monoclinic platinum tantalum selenide (PtTa₂Se₆) (#12) by r2SCAN+D3(BJ) → mean interlayer d-spacing 6.199 Å
VCdI4 (C2/m) by HSE06+D3 → mean interlayer d-spacing 6.969 Å
trigonal CeH₂P₂O₆ (#164), two-dimensional crystal, thickness of 2 layers by r2SCAN+D3(BJ) (remark: doubtful) → mean interlayer d-spacing 5.352 Å
TiNiSnS3 (P21/m) by r2SCAN+rVV10 → mean interlayer d-spacing 6.668 Å
monoclinic niobium vanadium sulfide (NbVS₅) (#11) by r2SCAN+D3(BJ) → mean interlayer d-spacing 7.961 Å
monoclinic tantalum cobalt telluride (TaCo₂Te₃) (#11) by r2SCAN+rVV10 → mean interlayer d-spacing 6.939 Å
monoclinic In₂Sb₄Te₉ (#8) by HSE06+D3 → mean interlayer d-spacing 10.23 Å
monoclinic ScBi₄SbTe₉ (#8) by r2SCAN+D3(BJ) → mean interlayer d-spacing 10.44 Å
monoclinic LiH₂N (#15), two-dimensional crystal, thickness of 3 layers by HSE06+D3 → mean interlayer d-spacing 5.150 Å
monoclinic Mo₃VSe₇Te (#8) by r2SCAN+D3(BJ) → mean interlayer d-spacing 6.432 Å
monoclinic ordered HfS₁.₂Se₀.₈ (#12) by r2SCAN+D3(BJ) → mean interlayer d-spacing 6.052 Å
monoclinic Bi₂Sb₂Ga₂Te₉ (#12) by r2SCAN+rVV10 → mean interlayer d-spacing 10.34 Å
monoclinic niobium chromium sulfide (NbCrS₅) (#11) by r2SCAN+rVV10 → mean interlayer d-spacing 7.792 Å
Pt2S3Se (P21/m) by HSE06+D3 → mean interlayer d-spacing 5.249 Å
Nb2WS4Se2 (Cm) by r2SCAN+D3(BJ) → mean interlayer d-spacing 6.188 Å
monoclinic hafnium zirconium niobium sulfide (HfZr₂NbS₈) (#12) by r2SCAN+D3(BJ) → mean interlayer d-spacing 5.843 Å
tolbachite (copper(II) chloride) by r2SCAN+D3(BJ) → mean interlayer d-spacing 5.697 Å
monoclinic Ag₂CdP₂S₆ (#15) by HSE06+D3 → mean interlayer d-spacing 6.755 Å
InRhBr6 (C2) by HSE06+D3 → mean interlayer d-spacing 6.361 Å
monoclinic Sn₂Pt₂SSe₇ (#8) by r2SCAN+rVV10 → mean interlayer d-spacing 5.786 Å
SbGaTe3 (P21/m) by HSE06+D3 → mean interlayer d-spacing 11.64 Å
trigonal H₂P₂ZrO₆ (#147), two-dimensional crystal, thickness of 2 layers by r2SCAN+D3(BJ) (remark: doubtful) → mean interlayer d-spacing 5.475 Å
Hf2SeTe3 (Pm) by r2SCAN+D3(BJ) → mean interlayer d-spacing 6.690 Å
monoclinic ZrTiS₂Se₂ (#10) by r2SCAN+D3(BJ) → mean interlayer d-spacing 5.954 Å